We ran HSE06 on r2SCAN geometries on an In atom (bonded to 5 O; 2.79 Å from the defect) at interstitial H (charge +1; as a hydroxyl; nearest metals Ga at 2.3 Å, In at 2.7 Å, In at 2.8 Å, Ga at 2.8 Å and In at 3.0 Å) in amorphous InGaZnO4 (remark: such values missed their lab check, which had only other elements; a learned potential made the glass) and found that its quadrupole coupling constant C_Q of ¹¹⁵In is -144 MHz.
We ran ωB97M-V//ωB97X-D3(BJ) on gaseous InFI2 (name: fluorodiiodoindium) and found that its proportion of I 5p character in the vertically ionised molecular orbital is 98 % and its r_rms (ionized orbital, vertical ionization) is 1.9 angstrom.